Computed values

r²SCAN run on Pd2Ni2Ti3As4 (space group Pm) finished: mean Bader basin volume V_Bader of Ti = 10.3 Å^3, mean Bader basin volume V_Bader of Ni = 12.8 Å^3, mean Bader basin volume V_Bader of Pd = 17.4 Å^3, mean Bader basin volume V_Bader of As = 19.9 Å^3
r2SCAN+rVV10 run on SmTlS2 (space group R-3m) finished: mean Bader basin volume V_Bader of Tl = 29.9 Å^3, mean Bader basin volume V_Bader of Sm = 17.8 Å^3, mean Bader basin volume V_Bader of S = 29.8 Å^3
r²SCAN run on LiUO6P (space group P-1) finished: mean Bader basin volume V_Bader of Li = 3.3 Å^3, mean Bader basin volume V_Bader of U = 15.1 Å^3, mean Bader basin volume V_Bader of P = 2.8 Å^3, mean Bader basin volume V_Bader of O = 17.4 Å^3
r²SCAN run on NpCeS3 (space group Pnma) finished: mean Bader basin volume V_Bader of Ce = 19.8 Å^3, mean Bader basin volume V_Bader of Np = 20.6 Å^3, mean Bader basin volume V_Bader of S = 26.2 Å^3
r²SCAN run on Y10Ge3As3 (space group P-62m) finished: mean Bader basin volume V_Bader of Y = 18.4 Å^3, mean Bader basin volume V_Bader of Ge = 34.1 Å^3, mean Bader basin volume V_Bader of As = 32.8 Å^3
r2SCAN+rVV10 run on SnNaCsBr6 (space group P312) finished: mean Bader basin volume V_Bader of Cs = 39.8 Å^3, mean Bader basin volume V_Bader of Na = 9.3 Å^3, mean Bader basin volume V_Bader of Sn = 14.6 Å^3, mean Bader basin volume V_Bader of Br = 41.4 Å^3
r2SCAN+U run on CrBaRbF6 (space group Imma) finished: mean Bader basin volume V_Bader of Rb = 28.6 Å^3, mean Bader basin volume V_Bader of Ba = 24.4 Å^3, mean Bader basin volume V_Bader of Cr = 7.5 Å^3, mean Bader basin volume V_Bader of F = 16.3 Å^3
r²SCAN run on RhAlCa2O5 (space group Cmc21) finished: mean Bader basin volume V_Bader of Ca = 11.2 Å^3, mean Bader basin volume V_Bader of Al = 3.4 Å^3, mean Bader basin volume V_Bader of Rh = 12.4 Å^3, mean Bader basin volume V_Bader of O = 12.8 Å^3